Simulation summary

Task: estimate the DFT (PBEsol) result for the band of the torsion of CH3 bonded to C (mixed with the skeletal bend at N bonded to two C and Si; rock of CH3 bonded to C; one mode per cell) at the reacting site after the step O-SiMe3* + SiH2(NEt2)2 → O-SiH2(NEt2)* + SiMe3(NEt2) (earlier: SiMe3(NMe2) binds at O-H and loses NMe2 as HNMe2) on alpha-cristobalite SiO2 (101) surface carrying 4.9 × 10¹⁴ single silanols/cm² (computational cell 1.6 nm² in area) (remark: not checked against measurements; the product may have lower forms; less sure, as it couples to atoms that were held).
Answer: surface-normal component of the infrared intensity per cell 0.4 km/mol